Task: estimate the r2SCAN+rVV10 result for MgGa$_2$Se$_2$S$_2$ [No. 166] (at 600 K).
Answer: frequency below which heat is carried in 100 nm grains (50%) 71 cm-1 and frequency below which heat is carried in 100 nm grains (90%) 120 cm-1